DFT results

With r2SCAN molecular dynamics, we obtain for one impact of a neutral 25 eV Ar atom on hydroxylated monoclinic HfO2(-111) with 2.3 terminal OH and 2.3 bridging OH per nm², after 4.6 exchanges per nm² of OH for F (incident along the surface normal, aim point 0.1 Å from the topmost Hf, trajectory 1.88 Å from F (0.6 Å above the top) and 0.10 Å from Hf (0.4 Å below the top), T = 0 K, depth measured down from the topmost host atom (negative above)) (remark: one trajectory, not a mean) a r(projectile–nearest atom) at t = 39.4 fs of 2.21 Å, a r(projectile–nearest atom) at t = 48.5 fs of 2.90 Å, a r(projectile–nearest atom) at t = 57.4 fs of 3.27 Å and a r(projectile–nearest atom) at t = 66.3 fs of 3.68 Å.
Calculations on one impact of a neutral 8 eV He atom on bare W(100) (incident along the normal, on a line that passes 1.87 Å from W at the top and 0.60 Å from W 1.5 Å below the top, slab at 0 K, depths below the host's highest atom, negative above it) with r2SCAN molecular dynamics (remark: one trajectory, not a mean) yield a r(projectile–nearest atom) at t = 21.7 fs of 1.41 Å, a r(projectile–nearest atom) at t = 27.3 fs of 1.76 Å, a r(projectile–nearest atom) at t = 37.7 fs of 1.92 Å, a r(projectile–nearest atom) at t = 45.8 fs of 2.59 Å, a r(projectile–nearest atom) at t = 49.5 fs of 2.86 Å and a r(projectile–nearest atom) at t = 56.5 fs of 3.56 Å.
With r2SCAN molecular dynamics, we obtain for one impact of a neutral 25 eV Ar atom on Si(100)-(2×1)-H (one per dimer atom) with 6.8 F per nm² in place of H (at normal incidence onto a 0 K slab, aimed 0.1 Å from the highest Si, flight line 0.59 Å from F (1.5 Å above the top) and 0.10 Å from Si (at the top), depth below the top host atom, heights above it negative) (remark: one trajectory, not a mean) a r(projectile–nearest atom) at t = 42.3 fs of 2.32 Å, a r(projectile–nearest atom) at t = 61.7 fs of 2.23 Å, a r(projectile–nearest atom) at t = 101.8 fs of 3.10 Å, a r(projectile–nearest atom) at t = 141.9 fs of 2.80 Å, a r(projectile–nearest atom) at t = 210.9 fs of 3.11 Å and a r(projectile–nearest atom) at t = 243.9 fs of 3.51 Å.
Calculations on one impact of a neutral 25 eV Cl atom on reconstructed adsorbate-free β-Si3N4(0001) (along the surface normal, targeted 0.1 Å off the highest Si atom, path 0.10 Å from Si (0.6 Å below the top) and 1.66 Å from N (at the top), 0 K slab, depth zero at the host's highest atom, positive downward) with r2SCAN molecular dynamics (remark: one trajectory, not a mean) yield a r(projectile–nearest atom) at t = 63.7 fs of 3.19 Å, a r(projectile–nearest atom) at t = 96.8 fs of 3.13 Å, a r(projectile–nearest atom) at t = 173 fs of 2.30 Å, a r(projectile–nearest atom) at t = 200.7 fs of 1.99 Å, a r(projectile–nearest atom) at t = 225.7 fs of 2.26 Å and a r(projectile–nearest atom) at t = 295.9 fs of 2.28 Å.